First-principles data

According to r²SCAN, cubic perovskite CsCaF3 (space group Pm-3m) has an average volume per atom of 18 Å³/atom. At the r²SCANh level, CuAsTe (space group Pnma, No. 62) shows an average volume per atom of 25 Å³/atom. At the r²SCAN+rVV10 level, NaSiP (space group P63mc, No. 186) shows an average volume per atom of 20 Å³/atom. At the HSE level, HgS2 (space group Pa-3) shows an average volume per atom of 22 Å³/atom.